crystal  system  functional  remark  result
amorphous InGaZnO4 generated with a cooling rate of 3 K/ps  Zn atom (bonded to 4 O; 3.49 Å from the defect) at an O vacancy holding one H (charge +1; as H on metal; the missing O was bonded to 2 Ga and 1 Zn; nearest metals Ga at 1.7 Å, Zn at 1.8 Å, Ga at 2.1 Å, Zn at 3.6 Å and In at 3.6 Å)  LAK on r2SCAN geometries  such values missed their lab check; a learned potential made the glass; includes a lasting rearrangement of the glass  ⁶⁷Zn quadrupolar coupling constant C_Q 27.3 MHz
amorphous In-Ga-Zn-O (In:Ga:Zn = 4:2:3)  Zn atom (neighbours O at 1.95, 1.99, 2.01 and 2.19 Å; nearest metal Zn at 2.77 Å; 2.56 Å from the defect) at an O vacancy (charge +2; the missing O was bonded to 2 In, 1 Ga and 1 Zn; nearest metals Ga at 2.0 Å, In at 2.1 Å, In at 2.5 Å, Zn at 2.6 Å and Zn at 3.2 Å)  r2SCAN  such values missed their lab check; a learned potential made the glass  ⁶⁷Zn quadrupolar coupling constant C_Q 32.6 MHz; asymmetry η_Q of the quadrupole coupling tensor 0.53